Simulation summary

Task: estimate the DFT-PBEsol result for a (010) slab of orthorhombic Cu2GeSe3 (17.8 Å thick) (remark: doubtful: it includes the strain energy of another functional's geometry).
Answer: surface formation energy 0.32 J m⁻²

Q: What does DFT (r2SCAN) give for a (11-20) slab of LiO3Os (space group R-3c) (7.6 Å thick)?
A: The surface formation energy is 1.46 J m⁻².

Task: estimate the DFT-PBE result for a (110) slab of ordered Ta0.5Nb0.5C (space group P4/mmm) (6.7 Å thick) (remark: doubtful: it includes the strain energy of another functional's geometry).
Answer: surface formation energy 1.48 J m⁻²

Task: estimate the PBE+D3 result for a (11-20) slab of ordered ZnS0.75Se0.25 (space group P3m1) (5.7 Å thick) (remark: doubtful: it includes the strain energy of another functional's geometry).
Answer: surface formation energy 0.63 J m⁻²